La₃Tc₂O₁₀ (space group C2/m, monoclinic); r2SCAN; E_form -2.74 eV atom⁻¹
Pr2Ni12As7 (space group P-6); r2SCAN; E_form -0.54 eV atom⁻¹